Computed values

According to one-shot HSE06 on r²SCAN+rVV10 orbitals and geometries, a polar o-phase (Pca21) Hf0.5Zr0.5O2 (001) film with 6 layers of metal ions and vacuum on both sides (after uptake of 1 NH3 on each of the two surfaces of a 26 Å² cell, polar axis [001], Hf and Zr occupying alternate planes, face polarity assigned from the original cut) (remark: not checked against measurements; the film left that phase as it relaxed, and what it became depends on the search; sensitive to the arrangement of H; the k-mesh can miss a band edge) has an ionization energy I at the face with positive polarization charge of 6.17 eV, an ionization energy of the negative polar surface of 6.15 eV, an EA of the positively polarized surface of 1.08 eV, an electron affinity χ of the negatively poled surface of 1.06 eV and a calculated bandgap energy (counting any surface states) of 5.08 eV.
According to HSE06 on r²SCAN+rVV10 geometries, a T-phase (P42/nmc) HfO2 (001) film with 7 layers of metal ions and vacuum on both sides (indices based on a 3.6 × 3.6 × 5.2 Å unit cell, bare surfaces) (remark: this method missed its lab check; the k-mesh can miss a band edge) has an IP (bulk VBM, average of both sides) of 9.07 eV.
According to one-shot HSE06 on r²SCAN+rVV10 orbitals and geometries, a polar o-phase (Pca21) ZrO2 (001) film with 8 layers of metal ions and vacuum on both sides (polar axis [001], substitutions of 2 F for one O, 2 per side per 27 Å², surfaces named by the polarization before relaxation) (remark: not checked against measurements; the film left that phase as it relaxed, and what it became depends on the search; the k-mesh can miss a band edge) has an ionization energy I at the face with positive polarization charge of 8.63 eV, an ionization energy of the negative polar surface of 8.62 eV, an EA of the positively polarized surface of 3.00 eV, an electron affinity χ of the negatively poled surface of 2.99 eV and a calculated bandgap energy (counting any surface states) of 5.63 eV.